First-principles data

Q: What does PBEsol give for the (100) surface plane of tetragonal GeNi₃Rh₄ (I4/mmm) (film 5.7 angstroms in thickness)?
A: The E_surf is 2.3 J/m^2.